DFT results

| Crystal | Symmetry | Method | Result |
|---|---|---|---|
| trigonal Li2ThP2 | No. 164 | r2SCAN meta-GGA | atomic volume 20.8 Å³/atom |
| tetragonal Pd9AgSb2 | No. 123 | r2SCAN meta-GGA | interband contribution to ε_2 at 3 eV 11; interband contribution to ε_2 at 5 eV 5.9 |
| monoclinic PbHf3O8 | No. 3 | r2SCAN meta-GGA | lead 6s occupation number per atom 0.9; Pb 6s-band center vs. VBM (occupied states) -6.76 eV; lead 6p occupation number per atom 0.9; Pb 6p-band center vs. VBM (occupied states) -3.42 eV; hafnium 5d occupation number per atom 1.6; Hf 5d-band center vs. VBM (occupied states) -2.84 eV |
| monoclinic SbAsP2 | No. 8 | r2SCAN+rVV10 | shear modulus G 20.6 GPa; Young's modulus E 50.4 GPa; transverse contraction ratio 0.22; mass density 4.61 g cm⁻³; bulk modulus (K) 23.6 GPa; universal elastic anisotropy index 4.0 |
| C9H9F3N4O4 | P-1 | r2SCAN+rVV10 | nearest-neighbour H–N distance 1.03 Å; nearest-neighbour H–O distance 1.04 Å; nearest-neighbour C–H distance 1.08 Å; nearest-neighbour C–O distance 1.21 Å; nearest-neighbour C–F distance 1.33 Å; nearest-neighbour C–N distance 1.33 Å |
| tetragonal CrPt2Au | No. 123 | r2SCAN meta-GGA | Cr 3d projected DOS at the Fermi level (states/eV per Cr atom) 0.90; Pt 5d projected DOS at the Fermi level (states/eV per Pt atom) 0.47; Au 5d projected DOS at the Fermi level (states/eV per Au atom) 0.12 |
| tetragonal Ba2MgPd3Sb4 | No. 115 | r2SCAN+rVV10 | bulk modulus B_0 72 GPa |
| cubic Mg6HfS8 | No. 225 | r2SCAN meta-GGA | hafnium 5d occupation number per atom 2.6; sulfur 3p occupation number per atom 5.3; S 3p-band center vs. VBM (occupied states) -2.15 eV |
| tetragonal BaMnF4 | No. 140 | r2SCAN+U | ΔH_f -3.50 eV atom⁻¹ |
| BaB2S6 | Cmce | r2SCAN meta-GGA | pressure coefficient of the band gap dE_g/dP -49.2 meV/GPa; calculated band gap volume deformation potential 1.34 eV; calculated rate of change of the minimum vertical gap with the natural logarithm of volume 1.53 eV; bulk modulus (K) 27.1 GPa |
| Zr4Sn | Imma | r2SCAN meta-GGA | zirconium 4d occupation number per atom 3.2; barycentre of the filled part of the Zr 4d band referenced to the Fermi energy -1.40 eV; tin 5s occupation number per atom 1.3; barycentre of the filled part of the Sn 5s band referenced to the Fermi energy -8.01 eV; tin 5p occupation number per atom 3.0; barycentre of the filled part of the Sn 5p band referenced to the Fermi energy -2.92 eV |
| monoclinic C6H8KN5O2 | No. 15 | r2SCAN+rVV10 | ΔH_f -0.32 eV atom⁻¹ |